Formula & Space group & System & Method & Remark & Ionization potential (IP) [eV] \\
\hline
orthorhombic Hg$_5$Se$_3$Te$_2$ & Imm2 & (100) slab, 8.9 Å film & r²SCAN & doubtful: the cells may differ in a second way, such as a distortion that only some of them made, so their differences needn't come from the stated change & 5.36 \\
CsClF6 & R-3 & (11-20) surface, 15.8 Å film & LDA & - & 8.36 \\
Pb$_2$SnS$_3$ & - & thin film exposing the (100) face, about 8 Å thick ({110} on the underlying cubic axes), with Hg for the outermost Pb & vdW-DF3-opt1 & - & 5.28 \\
monoclinic ScInAlN$_3$ & C2/c & (010) slab, 9.3 Å film & HSE & - & 5.25 \\
monoclinic Cd5SSeTe3 & #8 & (010) surface, 8.9 Å slab & HSE & - & 6.03 \\
orthorhombic KAuSe & Cmcm & (010) slab, 16.3 Å film & HSEsol & - & 5.01 \\
VPt$_3$S$_2$Se$_6$ & - & 2D slab & HISS & - & 6.30 \\
orthorhombic Ga$_5$P$_3$As$_2$ & Imm2 & (100) slab, 7.8 Å film & r²SCAN & - & 5.44 \\
tetragonal AuGaSe$_2$ & P4$_2$/m & (101) slab, 8.8 Å film & HSE & - & 6.50 \\
SrPo & Fm-3m & (001) surface, 13.5 Å film & PBEsol+SOC & - & 3.77 \\
rhombohedral Ca$_4$N$_2$ClI & R-3m & (11-20) slab, 9.2 Å film & HSE12s & - & 3.74 \\
LiPoO2Br & P21/m & (001) surface, 7.2 Å film & r²SCAN & - & 6.01 \\
trigonal BaTiV$_2$O$_8$ & P-3m1 & (10-10) slab, 14.3 Å film & r²SCAN & - & 8.01 \\
HfGeO4 & P-421m & (100) surface, 4.6 Å film & rSCAN & - & 8.15 \\
Sr$_2$ZnO$_2$I$_2$ & - & $\mathrm{S_{O}}$ defect in a sheet, 1 in 8 & r2SCAN+D4 & - & 5.31 \\
tetragonal Cs$_2$MgI$_4$ & I4/mmm & (100) slab, 11.6 Å film & HSE & - & 5.75 \\